Relaxed structures from a DFT study of these cases:
- a Si vacancy with added 3 H near the interface of SiO2 on the polar faces of 4H-SiC
- a Si vacancy near the interface of SiO2 on the polar faces of 4H-SiC

They can include metastable forms and reference structures, such as a clean host or a free molecule. Learned potentials proposed many of the starting structures, and made any amorphous part.

A periodic cell (C91H11O63Si119, charge -1), relaxed in r2SCAN:
284
Lattice="11.0972 0 0 -0.4268 11.089 0 -0.8096 0.6209 25.9901" pbc="T T T"
C 4.059 4.631 0.501
C 4.93 1.629 0.64
C 3.171 7.621 0.629
C 7.958 1.037 0.73
C 0.969 5.296 0.722
C 6.156 6.858 0.697
C 8.273 9.023 0.695
C 10.848 0.106 0.757
C 1.883 2.377 0.751
C 10.01 3.047 0.778
C 7.03 3.884 0.772
C 9.18 6.061 0.809
C 0.18 8.284 0.796
C 5.301 9.81 0.776
C 2.315 10.555 0.751
Si 3.623 2.892 1.23
Si 2.751 5.848 1.169
Si 6.593 2.17 1.345
Si 5.736 5.124 1.293
Si 7.851 7.317 1.349
Si 4.876 8.081 1.333
Si 1.892 8.813 1.34
Si 7.03 10.316 1.267
Si 1.456 0.656 1.374
Si 0.603 3.573 1.379
Si 8.734 4.312 1.387
Si -0.229 6.58 1.431
Si 9.98 9.494 1.373
Si 4.031 11.037 1.357
Si 9.63 1.36 1.49
C 2.746 5.836 3.12
C 6.589 2.144 3.229
C 3.615 2.891 3.155
C 5.724 5.105 3.19
C 7.871 7.313 3.229
C 4.874 8.066 3.213
C 1.9 8.799 3.226
C 7.029 10.306 3.185
C 4.03 11.029 3.234
C 1.464 0.662 3.252
C 9.597 1.381 3.322
C 0.614 3.602 3.254
C 8.73 4.349 3.256
C -0.227 6.565 3.282
C 9.994 9.514 3.252
Si 5.304 3.38 3.841
Si 2.335 4.118 3.819
Si 4.444 6.335 3.823
Si 1.491 7.065 3.849
Si 6.587 8.565 3.838
Si 6.166 0.422 3.86
Si 3.179 1.171 3.855
Si 0.205 1.888 3.917
Si 8.293 2.625 3.888
Si 10.44 4.837 3.889
Si 7.433 5.588 3.854
Si 9.576 7.798 3.888
Si 3.601 9.3 3.864
Si 0.612 10.02 3.878
Si 8.721 10.744 3.896
C 6.163 0.409 5.749
C 5.306 3.374 5.738
C 2.336 4.117 5.726
C 7.436 5.589 5.742
C 4.447 6.336 5.723
C 1.486 7.066 5.741
C 6.583 8.558 5.733
C 3.177 1.165 5.754
C 0.194 1.889 5.787
C 8.29 2.624 5.764
C 10.436 4.841 5.764
C 9.577 7.8 5.766
C 3.6 9.297 5.755
C 0.612 10.023 5.768
C 8.716 10.747 5.773
Si 1.473 0.661 6.406
Si 9.572 1.387 6.389
Si 6.578 2.13 6.381
Si 3.606 2.885 6.388
Si 0.633 3.62 6.382
Si 8.721 4.353 6.376
Si 5.723 5.104 6.364
Si 2.755 5.835 6.381
Si -0.224 6.571 6.374
Si 7.858 7.321 6.37
Si 4.877 8.061 6.376
Si 1.898 8.792 6.389
Si 10.001 9.525 6.404
Si 7.008 10.271 6.402
Si 4.03 11.019 6.394
C 8.723 4.349 8.246
C 5.719 5.106 8.242
C -0.222 6.574 8.244
C 7.854 7.326 8.24
C 1.469 0.663 8.29
C 9.57 1.383 8.254
C 6.572 2.122 8.256
C 3.605 2.879 8.283
C 0.636 3.62 8.255
C 2.749 5.832 8.271
C 4.876 8.059 8.265
C 1.893 8.792 8.272
C 9.998 9.528 8.283
C 7.006 10.275 8.285
C 4.025 11.015 8.284
Si 6.984 3.851 8.845
Si 9.153 6.105 8.835
Si 7.866 0.913 8.929
Si 4.875 1.646 8.946
Si 1.901 2.393 8.93
Si 10.031 3.096 8.857
Si 4.026 4.603 8.922
Si 1.043 5.338 8.915
Si 6.155 6.827 8.899
Si 3.171 7.559 8.912
Si 0.184 8.294 8.908
Si 8.282 9.042 8.926
Si 5.303 9.782 8.936
Si 2.322 10.516 8.921
Si -0.675 11.258 8.918
C 10.046 3.081 10.712
C 6.975 3.844 10.691
C 9.153 6.105 10.678
C 7.867 0.915 10.816
C 1.899 2.399 10.833
C 4.03 4.603 10.825
C 1.041 5.331 10.82
C 6.152 6.828 10.792
C 3.161 7.557 10.8
C 0.174 8.285 10.793
C 8.277 9.036 10.814
C 5.296 9.78 10.828
C 2.313 10.517 10.805
C -0.681 11.262 10.806
C 4.871 1.645 10.869
Si 8.726 4.34 11.113
Si 1.458 0.664 11.421
Si 5.765 5.091 11.401
Si -0.268 6.55 11.411
Si 7.875 7.289 11.41
Si 4.862 8.059 11.446
Si 1.873 8.791 11.423
Si 9.989 9.531 11.417
Si 9.568 1.41 11.471
Si 6.603 2.154 11.464
Si 3.595 2.893 11.507
Si 0.595 3.61 11.465
Si 2.752 5.837 11.457
Si 7.003 10.271 11.527
Si 4.014 10.99 11.49
C 8.746 4.298 12.834
C 1.465 0.67 13.277
C 5.811 5.085 13.28
C -0.277 6.514 13.313
C 7.983 7.153 13.287
C 4.76 8.036 13.332
C 1.828 8.794 13.298
C 9.988 9.544 13.28
C 7.011 10.36 13.336
C 9.589 1.434 13.446
C 6.601 2.192 13.391
C 0.567 3.614 13.419
C 2.776 5.845 13.36
C 4.003 10.979 13.405
C 3.576 2.917 13.469
H 5.71 8.486 13.644
H 7.249 7.834 13.707
Si 7.648 5.385 13.814
Si 8.356 2.842 13.886
Si 10.194 4.769 13.861
Si 4.546 6.304 13.922
Si 1.417 7.059 13.902
Si 9.604 7.8 13.875
Si 0.578 10.041 13.894
Si 8.66 10.748 13.935
Si 6.188 0.409 13.952
Si 3.158 1.14 13.967
Si 0.212 1.864 14.001
Si 5.343 3.416 13.964
Si 2.244 4.189 14.046
Si 3.498 9.224 14.013
C 8.723 4.363 15.158
H 1.275 7.134 15.352
O 9.571 7.946 15.507
H 6.553 9.1 15.515
O 0.66 10.209 15.547
O 6.048 0.461 15.587
O 2.954 1.024 15.603
O 5.504 3.633 15.601
O 4.785 6.178 15.558
O 3.329 8.957 15.649
O 8.761 10.524 15.588
O 0.427 1.661 15.669
O 2.008 4.486 15.671
O 7.071 8.537 16.105
Si 1.527 0.543 16.226
H 8.704 4.408 16.244
Si 8.621 9.043 16.242
Si 5.193 4.928 16.518
Si 6.213 0.821 17.132
H 10.386 1.738 17.068
Si 2.418 5.146 17.1
O 2.479 6.762 17.115
Si 3.111 8.263 17.11
O 7.443 1.855 17.318
O 3.896 4.58 17.428
O 4.881 1.542 17.732
O 6.289 5.284 17.651
O 4.582 8.228 17.778
O 9.047 9.007 17.793
O 1.226 11.503 17.833
O 10.014 1.553 17.944
O 6.076 10.508 17.902
O 2.111 9.106 18.074
O 1.515 4.599 18.333
Si 8.613 2.186 18.381
O 8.748 3.804 18.543
Si 5.643 9.114 18.605
O 9.001 6.51 18.721
Si 1.505 10.33 18.942
Si 8.498 8.038 18.96
O 6.886 8.163 19.004
Si 4.566 2.253 19.154
Si 5.892 5.076 19.246
O 2.997 2.614 19.316
O 5.478 3.531 19.463
Si 8.716 5.113 19.496
Si 1.887 3.726 19.658
H 4.855 5.997 19.703
O 0.111 10.032 19.698
O 8.175 1.476 19.776
O 4.916 9.553 19.98
O 7.236 5.278 20.131
O 0.527 3.028 20.201
O 2.554 10.676 20.152
O 5.009 1.173 20.268
O 9.099 8.579 20.353
Si 4.108 10.769 20.644
O 9.797 4.899 20.676
O 2.435 4.68 20.883
Si -0.969 9.715 20.854
Si 8.682 1.187 21.274
Si -0.515 3.627 21.302
O 9.274 11.011 21.319
O 9.53 2.495 21.737
O 1.052 6.724 21.764
O -0.2 9.069 22.131
O 7.366 0.949 22.214
Si 1.653 5.271 22.179
O 4.541 10.683 22.208
O 0.416 4.238 22.507
Si 0.197 7.655 22.776
Si 5.635 11.534 23.06
O 9.964 6.811 23.208
O 2.537 5.529 23.511
O 5.226 1.576 23.829
O 8.833 4.461 24.094
O 1.142 7.903 24.075
O 4.097 3.699 24.218
O 9.766 2.032 24.316
O 5.084 5.986 24.312
O 3.936 8.178 24.27
O 6.675 8.247 24.276
O 2.384 10.108 24.33
O 8.71 10.373 24.33
O 6.165 10.657 24.299
O -0.001 11.241 24.329
O 2.626 1.575 24.359
Si 9.589 5.879 24.468
Si 3.679 5.177 24.608
Si 4.076 2.202 24.747
Si 5.322 7.51 24.821
Si 2.444 8.556 24.774
Si 7.315 9.671 24.833
Si 1.499 11.314 24.9
Si 9.632 11.625 24.884
Si 8.797 3.122 25.042
O 7.444 2.141 25.32
O -0.097 5.659 25.282
O 8.543 6.761 25.35
H 0.991 3.009 25.646
H 6.251 4.493 25.668
H -0.648 8.858 25.691
H 4.46 10.441 25.673

A periodic cell (C91H11O63Si119, charge -1), relaxed in r2SCAN:
284
Lattice="11.0972 0 0 -0.4268 11.089 0 -0.8096 0.6209 25.9901" pbc="T T T"
C 4.059 4.63 0.499
C 4.931 1.628 0.637
C 3.169 7.621 0.625
C 7.958 1.038 0.729
C 0.969 5.296 0.721
C 6.155 6.858 0.696
C 8.272 9.024 0.694
C 10.848 0.107 0.757
C 1.883 2.377 0.751
C 10.01 3.047 0.778
C 7.03 3.885 0.772
C 9.18 6.062 0.808
C 0.18 8.284 0.796
C 5.301 9.811 0.775
C 2.315 10.555 0.751
Si 3.624 2.892 1.226
Si 2.751 5.848 1.165
Si 6.592 2.17 1.343
Si 5.735 5.125 1.29
Si 7.85 7.317 1.347
Si 4.875 8.081 1.329
Si 1.893 8.814 1.338
Si 7.03 10.317 1.264
Si 1.456 0.656 1.373
Si 0.602 3.574 1.377
Si 8.734 4.313 1.385
Si -0.229 6.58 1.429
Si 9.979 9.495 1.371
Si 4.031 11.038 1.355
Si 9.63 1.36 1.488
C 2.747 5.838 3.119
C 6.59 2.146 3.229
C 3.617 2.892 3.155
C 5.724 5.106 3.189
C 7.872 7.314 3.228
C 4.875 8.067 3.212
C 1.901 8.8 3.225
C 7.03 10.307 3.185
C 4.031 11.031 3.234
C 1.464 0.663 3.252
C 9.598 1.382 3.322
C 0.615 3.603 3.254
C 8.731 4.351 3.256
C -0.226 6.567 3.282
C 9.995 9.516 3.252
Si 5.305 3.382 3.839
Si 2.337 4.12 3.816
Si 4.444 6.336 3.821
Si 1.492 7.067 3.848
Si 6.588 8.566 3.835
Si 6.167 0.424 3.858
Si 3.181 1.173 3.853
Si 0.206 1.89 3.916
Si 8.294 2.627 3.886
Si 10.441 4.838 3.888
Si 7.434 5.59 3.852
Si 9.577 7.799 3.886
Si 3.602 9.302 3.862
Si 0.614 10.021 3.877
Si 8.722 10.745 3.895
C 6.165 0.412 5.75
C 5.308 3.376 5.738
C 2.338 4.119 5.726
C 7.437 5.591 5.741
C 4.449 6.338 5.723
C 1.488 7.068 5.741
C 6.585 8.561 5.733
C 3.179 1.167 5.754
C 0.196 1.891 5.788
C 8.292 2.626 5.764
C 10.438 4.844 5.764
C 9.579 7.802 5.766
C 3.602 9.299 5.755
C 0.615 10.025 5.769
C 8.718 10.749 5.773
Si 1.476 0.663 6.404
Si 9.574 1.39 6.387
Si 6.581 2.133 6.379
Si 3.608 2.888 6.386
Si 0.635 3.623 6.38
Si 8.723 4.356 6.374
Si 5.725 5.107 6.362
Si 2.757 5.838 6.381
Si -0.222 6.573 6.373
Si 7.86 7.323 6.368
Si 4.879 8.062 6.374
Si 1.9 8.794 6.389
Si 10.003 9.527 6.402
Si 7.01 10.273 6.399
Si 4.032 11.021 6.392
C 8.726 4.353 8.246
C 5.721 5.11 8.242
C -0.219 6.578 8.244
C 7.856 7.329 8.24
C 1.473 0.666 8.29
C 9.572 1.387 8.254
C 6.576 2.125 8.258
C 3.608 2.882 8.282
C 0.639 3.623 8.254
C 2.752 5.836 8.273
C 4.879 8.061 8.265
C 1.897 8.794 8.274
C 10.002 9.531 8.283
C 7.008 10.277 8.287
C 4.028 11.018 8.285
Si 6.988 3.857 8.843
Si 9.157 6.11 8.837
Si 7.87 0.917 8.923
Si 4.877 1.649 8.945
Si 1.905 2.397 8.929
Si 10.035 3.101 8.855
Si 4.029 4.606 8.922
Si 1.046 5.342 8.914
Si 6.158 6.83 8.9
Si 3.176 7.561 8.917
Si 0.188 8.297 8.909
Si 8.287 9.042 8.92
Si 5.303 9.782 8.931
Si 2.325 10.519 8.922
Si -0.671 11.261 8.916
C 10.049 3.088 10.71
C 6.979 3.852 10.689
C 9.155 6.113 10.681
C 7.873 0.926 10.824
C 1.903 2.404 10.831
C 4.034 4.607 10.825
C 1.042 5.336 10.817
C 6.157 6.832 10.793
C 3.172 7.562 10.809
C 0.179 8.29 10.793
C 8.281 9.04 10.814
C 5.302 9.783 10.831
C 2.319 10.52 10.806
C -0.675 11.268 10.802
C 4.875 1.648 10.869
Si 8.73 4.347 11.114
Si 1.464 0.669 11.421
Si 5.767 5.096 11.406
Si -0.265 6.555 11.416
Si 7.874 7.29 11.42
Si 1.879 8.794 11.428
Si 9.999 9.537 11.42
Si 9.583 1.42 11.469
Si 6.602 2.168 11.458
Si 3.596 2.899 11.508
Si 0.599 3.616 11.465
Si 2.753 5.838 11.459
Si 4.876 8.057 11.466
Si 7.012 10.285 11.463
Si 4.015 10.995 11.493
C 8.75 4.301 12.834
C 1.47 0.672 13.274
C 5.813 5.09 13.283
C -0.274 6.52 13.311
C 7.99 7.155 13.289
C 1.837 8.795 13.298
C 9.995 9.552 13.277
C 7.035 10.429 13.324
C 9.598 1.447 13.439
C 6.609 2.204 13.379
C 0.568 3.616 13.415
C 2.766 5.836 13.355
C 4.754 8.021 13.353
C 4.009 10.98 13.411
C 3.579 2.918 13.467
Si 7.656 5.391 13.821
H 7.262 7.755 13.829
H 5.677 8.323 13.845
H 6.83 9.484 13.826
Si 8.365 2.854 13.893
Si 10.199 4.778 13.862
Si 4.523 6.287 13.931
Si 1.417 7.059 13.905
Si 9.61 7.803 13.902
Si 0.587 10.039 13.899
Si 6.152 0.476 13.978
Si 3.157 1.144 13.971
Si 0.225 1.871 14.002
Si 5.344 3.427 13.969
Si 2.24 4.187 14.049
Si 3.502 9.217 14.038
Si 8.736 10.785 13.98
C 8.731 4.367 15.16
H 1.279 7.129 15.353
O 9.586 7.966 15.509
O 0.675 10.215 15.542
O 6.021 0.524 15.586
O 2.954 1.036 15.604
O 5.511 3.632 15.6
O 4.741 6.15 15.559
O 8.755 10.517 15.587
O 0.43 1.662 15.665
O 1.998 4.476 15.67
O 3.299 8.951 15.658
O 6.996 8.511 15.929
Si 1.531 0.544 16.232
H 8.711 4.413 16.245
Si 8.454 8.984 16.201
Si 5.182 4.921 16.528
Si 6.225 0.819 17.142
H 10.388 1.727 17.078
Si 2.408 5.132 17.106
O 2.455 6.746 17.116
Si 3.095 8.246 17.118
O 7.463 1.847 17.309
O 3.884 4.56 17.429
O 4.9 1.554 17.747
O 6.279 5.269 17.657
O 8.992 9.024 17.749
O 4.558 8.196 17.78
O 1.237 11.504 17.834
O 6.074 10.501 17.883
O 10.032 1.563 17.963
O 2.09 9.093 18.072
O 1.506 4.576 18.335
Si 8.621 2.188 18.382
O 8.749 3.806 18.533
Si 5.652 9.088 18.555
O 9.009 6.508 18.701
Si 8.487 8.041 18.908
Si 1.505 10.324 18.942
O 6.871 8.127 18.991
Si 4.574 2.252 19.172
O 3.001 2.603 19.327
Si 5.896 5.079 19.258
O 5.471 3.538 19.492
Si 8.724 5.12 19.483
Si 1.887 3.71 19.663
H 4.861 6.003 19.712
O 0.109 10.045 19.698
O 8.17 1.486 19.776
O 4.931 9.547 19.941
O 7.247 5.277 20.13
O 2.565 10.662 20.143
O 0.53 3.011 20.212
O 5.014 1.165 20.279
O 9.092 8.577 20.312
Si 4.125 10.747 20.623
O 9.805 4.893 20.665
Si -0.987 9.707 20.831
O 2.43 4.673 20.884
Si 8.678 1.184 21.271
Si -0.518 3.622 21.3
O 9.261 11.004 21.313
O 9.528 2.491 21.741
O 1.053 6.721 21.764
O -0.221 9.061 22.115
O 7.365 0.949 22.216
Si 1.648 5.266 22.177
O 4.557 10.651 22.192
O 0.409 4.237 22.508
Si 0.19 7.657 22.765
Si 5.631 11.52 23.047
O 9.962 6.808 23.206
O 2.533 5.521 23.512
O 5.21 1.557 23.816
O 8.829 4.462 24.096
O 1.136 7.913 24.066
O 4.11 3.698 24.22
O 9.764 2.032 24.319
O 5.083 5.986 24.311
O 3.934 8.177 24.268
O 6.675 8.245 24.277
O 2.389 10.114 24.331
O 8.71 10.372 24.332
O 6.163 10.657 24.299
O -0.002 11.238 24.33
O 2.617 1.583 24.363
Si 9.589 5.879 24.465
Si 3.68 5.175 24.604
Si 4.076 2.198 24.74
Si 5.32 7.511 24.818
Si 2.44 8.558 24.767
Si 7.313 9.671 24.83
Si 1.498 11.316 24.898
Si 9.631 11.624 24.882
Si 8.794 3.123 25.04
O 7.439 2.143 25.32
O -0.097 5.658 25.282
O 8.546 6.763 25.35
H 0.991 3.009 25.646
H 6.251 4.493 25.668
H -0.649 8.858 25.691
H 4.461 10.443 25.672

A periodic cell (C91H11O63Si119, net moment 1 μB), relaxed in r2SCAN:
284
Lattice="11.0972 0 0 -0.4268 11.089 0 -0.8096 0.6209 25.9901" pbc="T T T"
C 4.061 4.631 0.499
C 4.931 1.63 0.638
C 3.174 7.621 0.627
C 7.96 1.036 0.726
C 1.885 2.376 0.749
C 0.972 5.296 0.719
C 6.159 6.858 0.695
C 8.276 9.022 0.693
C 2.318 10.554 0.748
C 10.85 0.106 0.754
C 10.013 3.046 0.776
C 7.032 3.884 0.769
C 9.182 6.061 0.807
C 0.183 8.283 0.794
C 5.304 9.81 0.774
Si 3.625 2.893 1.225
Si 2.753 5.848 1.164
Si 6.595 2.169 1.339
Si 5.738 5.125 1.288
Si 7.854 7.316 1.345
Si 4.879 8.08 1.328
Si 1.895 8.813 1.335
Si 7.033 10.316 1.261
Si 1.459 0.655 1.369
Si 0.605 3.573 1.374
Si 8.736 4.311 1.382
Si -0.226 6.579 1.427
Si 9.982 9.494 1.368
Si 4.033 11.037 1.352
Si 9.632 1.359 1.485
C 2.748 5.836 3.118
C 1.466 0.661 3.25
C 6.591 2.144 3.227
C 3.617 2.891 3.154
C 5.726 5.104 3.188
C 7.873 7.312 3.227
C 4.876 8.065 3.211
C 1.902 8.799 3.224
C 9.997 9.514 3.25
C 7.031 10.305 3.183
C 4.032 11.029 3.232
C 9.599 1.381 3.32
C 0.616 3.601 3.253
C 8.733 4.349 3.254
C -0.225 6.565 3.28
Si 3.181 1.171 3.848
Si 5.306 3.379 3.834
Si 2.337 4.118 3.813
Si 7.435 5.587 3.847
Si 4.445 6.334 3.816
Si 1.493 7.065 3.843
Si 6.589 8.564 3.83
Si 6.168 0.421 3.853
Si 0.207 1.888 3.911
Si 8.295 2.625 3.881
Si 10.442 4.836 3.883
Si 9.579 7.797 3.881
Si 3.603 9.3 3.858
Si 0.615 10.02 3.872
Si 8.723 10.743 3.89
C 6.164 0.409 5.747
C 5.307 3.372 5.736
C 2.337 4.116 5.725
C 7.437 5.588 5.739
C 4.448 6.335 5.721
C 1.488 7.065 5.739
C 6.585 8.557 5.731
C 3.178 1.164 5.752
C 0.196 1.889 5.787
C 8.292 2.622 5.762
C 10.438 4.841 5.762
C 9.579 7.799 5.764
C 3.601 9.296 5.753
C 0.615 10.022 5.767
C 8.719 10.747 5.772
Si 1.475 0.66 6.399
Si 9.574 1.387 6.381
Si 6.58 2.13 6.371
Si 3.607 2.884 6.38
Si 0.634 3.62 6.376
Si 8.722 4.352 6.366
Si 5.724 5.103 6.354
Si 2.756 5.835 6.374
Si -0.221 6.571 6.366
Si 7.859 7.319 6.359
Si 4.878 8.059 6.366
Si 1.9 8.791 6.383
Si 10.004 9.524 6.395
Si 7.01 10.27 6.391
Si 4.031 11.018 6.385
C 8.724 4.348 8.243
C 5.719 5.104 8.238
C -0.219 6.574 8.242
C 7.855 7.325 8.235
C 1.471 0.662 8.29
C 9.571 1.383 8.254
C 6.574 2.12 8.254
C 3.606 2.877 8.281
C 0.637 3.619 8.255
C 2.75 5.832 8.271
C 4.876 8.057 8.261
C 1.895 8.791 8.273
C 10.002 9.527 8.281
C 7.007 10.273 8.284
C 4.026 11.013 8.283
Si 10.033 3.097 8.85
Si 6.985 3.851 8.834
Si 9.156 6.104 8.822
Si 7.868 0.913 8.912
Si 4.875 1.644 8.936
Si 1.902 2.393 8.924
Si 4.025 4.601 8.913
Si 1.044 5.338 8.908
Si 6.155 6.824 8.885
Si 3.173 7.557 8.908
Si 0.187 8.293 8.903
Si 8.287 9.038 8.906
Si 5.301 9.777 8.92
Si 2.324 10.514 8.916
Si -0.672 11.257 8.911
C 10.045 3.083 10.713
C 6.976 3.843 10.686
C 9.155 6.105 10.67
C 7.871 0.921 10.819
C 1.898 2.399 10.832
C 4.027 4.6 10.822
C 1.039 5.332 10.82
C 6.151 6.822 10.782
C 3.168 7.556 10.806
C 0.177 8.286 10.796
C 8.281 9.037 10.807
C 5.3 9.776 10.825
C 2.318 10.514 10.806
C -0.678 11.262 10.806
C 4.871 1.643 10.867
Si 8.723 4.344 11.105
Si 1.463 0.664 11.416
Si 6.597 2.159 11.449
Si 5.761 5.086 11.388
Si -0.269 6.551 11.407
Si 7.865 7.289 11.388
Si 4.873 8.047 11.445
Si 1.881 8.789 11.423
Si 9.997 9.531 11.412
Si 7.01 10.282 11.44
Si 9.579 1.415 11.46
Si 3.591 2.892 11.501
Si 0.596 3.612 11.461
Si 2.75 5.833 11.453
Si 4.015 10.989 11.484
C 8.744 4.296 12.831
C 8.042 7.099 13.235
C 1.468 0.666 13.276
C 5.801 5.069 13.269
C -0.285 6.518 13.314
C 4.781 8.003 13.338
C 1.85 8.789 13.301
C 9.998 9.549 13.288
C 7.039 10.401 13.311
C 9.591 1.441 13.449
C 6.606 2.184 13.381
C 0.559 3.614 13.419
C 2.763 5.832 13.363
C 4.013 10.972 13.409
C 3.572 2.909 13.469
H 6.859 9.409 13.725
Si 7.624 5.381 13.814
H 5.761 8.245 13.751
Si 8.353 2.848 13.894
Si 10.188 4.776 13.862
Si 4.525 6.275 13.914
Si 1.417 7.06 13.909
Si 9.598 7.811 13.887
Si 0.6 10.037 13.9
Si 6.153 0.454 13.977
Si 3.155 1.134 13.971
Si 0.224 1.868 14.004
Si 5.335 3.407 13.959
Si 3.525 9.21 14.03
Si 8.728 10.778 13.957
Si 2.234 4.181 14.051
C 8.709 4.369 15.158
H 1.268 7.134 15.358
O 4.824 6.177 15.55
O 9.566 7.929 15.518
O 0.654 10.208 15.55
O 6.055 0.475 15.595
O 2.954 1.014 15.605
O 5.507 3.621 15.594
O 8.69 10.479 15.585
O 0.431 1.658 15.668
O 1.996 4.486 15.673
O 3.329 8.954 15.656
O 7.038 8.526 16.012
Si 1.528 0.539 16.237
H 8.686 4.408 16.244
H 6.743 7.654 16.291
Si 8.587 9.001 16.253
Si 5.188 4.91 16.515
Si 6.223 0.82 17.148
H 10.406 1.785 17.092
Si 2.411 5.144 17.105
O 2.494 6.76 17.108
Si 3.116 8.264 17.122
O 7.45 1.857 17.318
O 3.89 4.567 17.411
O 6.283 5.31 17.637
O 4.882 1.534 17.734
O 4.597 8.23 17.773
O 9.019 9.015 17.797
O 1.225 11.498 17.839
O 6.09 10.506 17.909
O 10.017 1.563 17.95
O 2.122 9.108 18.085
O 1.512 4.604 18.336
Si 8.615 2.195 18.39
O 8.743 3.817 18.533
Si 5.632 9.129 18.626
O 8.997 6.523 18.721
Si 8.492 8.047 18.98
O 6.875 8.157 18.985
Si 1.503 10.329 18.956
Si 4.565 2.255 19.153
Si 5.893 5.081 19.243
O 2.999 2.624 19.308
O 5.489 3.532 19.431
Si 8.721 5.12 19.498
Si 1.887 3.73 19.666
H 4.848 5.995 19.693
O 0.103 10.021 19.695
O 8.174 1.485 19.779
O 4.899 9.561 19.989
O 7.236 5.289 20.123
O 0.527 3.032 20.203
O 2.546 10.686 20.164
O 5.005 1.181 20.271
O 9.08 8.598 20.366
O 9.803 4.906 20.671
Si 4.098 10.782 20.662
O 2.438 4.687 20.883
Si -0.971 9.725 20.866
Si 8.682 1.197 21.282
Si -0.512 3.635 21.308
O 9.281 11.028 21.32
O 9.525 2.51 21.737
O 1.053 6.731 21.76
O -0.201 9.072 22.134
O 7.366 0.953 22.214
Si 1.657 5.281 22.181
O 4.54 10.692 22.218
O 0.42 4.247 22.507
Si 0.198 7.657 22.779
Si 5.639 11.541 23.069
O 9.965 6.812 23.205
O 2.542 5.541 23.509
O 5.233 1.585 23.833
O 8.836 4.461 24.091
O 1.142 7.904 24.076
O 4.088 3.701 24.213
O 9.769 2.031 24.311
O 5.09 5.984 24.311
O 3.939 8.176 24.267
O 6.678 8.248 24.272
O 2.388 10.107 24.327
O 8.713 10.372 24.326
O 6.169 10.659 24.302
O 0.002 11.238 24.325
O 2.628 1.573 24.355
Si 9.59 5.88 24.466
Si 3.681 5.181 24.606
Si 4.074 2.206 24.745
Si 5.326 7.509 24.818
Si 2.447 8.556 24.772
Si 7.319 9.67 24.83
Si 1.502 11.312 24.896
Si 9.635 11.624 24.88
Si 8.801 3.122 25.038
O 7.449 2.139 25.318
O -0.095 5.659 25.28
O 8.544 6.761 25.348
H 0.994 3.008 25.643
H 6.254 4.493 25.665
H -0.646 8.857 25.689
H 4.461 10.44 25.671
